{"formula": "Br1 Li1 O2 Po1(010) slab", "sg": "P21/m", "case": "8.2 Å film", "xc": "DFT-PBEsol", "electron affinity [eV]": 3.61}
{"formula": "diindium pentatelluride(II)", "case": "two-dimensional structure, 1 layer", "xc": "r2SCAN+D3(BJ)", "electron affinity [eV]": 3.85}